[RPBE on rescaled r²SCAN geometries] RuO2 (ruthenia) (P4_2/mnm), nitrogen at an interstitial site, N on the O site with the host atom pushed off it, p(N2) = 1 bar, assuming no compound formation (remark: not checked against measurements; run without spin, though r2SCAN would give the crystal moments): log10 of the solubility in N atoms per host atom (100 °C) = -60.2, log10 of the solubility in N atoms per host atom (400 °C) = -35.2, log10 of the solubility in N atoms per host atom (800 °C) = -23.5